First-principles data

Calculations on HfPtSi (space group F4̄3m, cubic) ((001)-plane biaxial strain: +2.4%) with PET-OMat-S (machine-learned potential) yield an E_strain of 16.49 meV/atom and a mean in-plane stress σ_∥ (positive = tensile) of 5.520 GPa.
With SevenNet-0 (machine-learned potential), we obtain for cubic rubidium sulfide (+1.6% biaxial strain in (001), no Poisson relaxation) an E_strain of 2.287 meV/atom and a mean in-plane stress σ_∥ (positive = tensile) of 0.553 GPa.
Calculations on Na2HgO2 (space group I4/mmm) (-1.5% biaxial strain in the (001) plane) with PET-OMat-S (machine-learned potential) yield an E_strain of 1.864 meV/atom and a mean in-plane stress σ_∥ (positive = tensile) of -1.283 GPa.
With MACE-MPA-0 (machine-learned potential), we obtain for α-lanthanum dicarbide (+2% uniaxial strain parallel to [110]) an E_strain of 3.124 meV/atom and a σ_uniaxial (tensile > 0) of 2.833 GPa.
Calculations on B₂NAs (space group P4̄m2, tetragonal) ((100)-plane biaxial strain: +2%) with PBE+D3(BJ) yield an E_strain of 11.51 meV/atom and a mean in-plane stress σ_∥ (positive = tensile) of 9.636 GPa.
With PET-MAD-S 1.6 (machine-learned potential), we obtain for zinc selenide ((001)-plane biaxial strain: +2.4%) an E_strain of 6.505 meV/atom and a mean in-plane stress σ_∥ (positive = tensile) of 1.838 GPa.
With SevenNet-l3i5+D3(BJ) (machine-learned potential), we obtain for anti-La2O3-type Mg₃Sb₂ ((0001)-plane biaxial strain: +1.5%) an E_strain of 2.896 meV/atom and a mean in-plane stress σ_∥ (positive = tensile) of 1.171 GPa.
Calculations on diamond (carbon) ((001)-plane biaxial strain: +2%) with PBEsol (remark: doubtful) yield an E_strain of 15.56 meV/atom.
With PBE, we obtain for indium phosphide (+3% strain along [001], no Poisson relaxation) an E_strain of 6.289 meV/atom and a σ_uniaxial (tensile > 0) of 2.521 GPa.
With PBEsol, we obtain for ordered Cd₀.₅Zn₀.₅Se (space group P4̄m2, tetragonal) (-3% strain along [001], no Poisson relaxation) an E_strain of 5.883 meV/atom.
Calculations on Ag (space group Fm-3m) (-3% biaxial strain in the (001) plane, other dimensions held) with EAM (force field) yield an E_strain of 23.37 meV/atom and a mean in-plane stress σ_∥ (positive = tensile) of -7.902 GPa.
Calculations on beryllium telluride (space group F4̄3m, cubic) (+1.6% biaxial strain in (001), no Poisson relaxation) with GFN1-xTB (tight binding) yield an E_strain of 6.773 meV/atom and a mean in-plane stress σ_∥ (positive = tensile) of 3.051 GPa.
With PBE, we obtain for ZrPtGe (space group F-43m) (+1% biaxial strain in the (111) plane) an E_strain of 2.994 meV/atom and a mean in-plane stress σ_∥ (positive = tensile) of 2.550 GPa.
With SevenNet-l3i5 (machine-learned potential), we obtain for magnesium oxide (shear strain of +1.5% between the [001] and [110] directions) an E_strain of 0.782 meV/atom and a shear component of the stress tensor of 1.737 GPa.
With revPBE, we obtain for zinc-blende ZnO (-3% uniaxial strain parallel to [111]) an E_strain of 5.896 meV/atom and a σ_uniaxial (tensile > 0) of -4.707 GPa.
With CHGNet 0.3.0 (machine-learned potential), we obtain for rock-salt zirconium nitride ((001)-plane biaxial strain: -1%) an E_strain of 1.288 meV/atom and a mean in-plane stress σ_∥ (positive = tensile) of -2.331 GPa.